DFT results

Compound & Symmetry & Case & Theory & Mean distance to the nearest neighbour [Å] & Distance between the film's outermost nuclei [Å] & Shortest distance between two atoms [Å] \\
\hline
Pd2InSb (palladium indium antimonide) & P2_1/c, #14 & (001) slab, 9.2 Å thin film & PBEsol & 2.640 & 8.361 & 2.561 \\
Sc4TiO4Se4 & C2/m & (100) surface, 13.1 Å film & r²SCAN & 2.222 & 11.91 & 1.861 \\